Pb2SeTe, two-dimensional (2D) nanosheet; HSE12; ionization energy 4.71 eV
AsTeCl, two-dimensional (2D) nanosheet; LDA (remark: doubtful); ionization energy 5.56 eV
PbFI, two-dimensional (2D) nanosheet; PBEsol; ionization energy 6.53 eV
WMoS3Se, sheet; r2SCAN (remark: doubtful); ionization energy 6.06 eV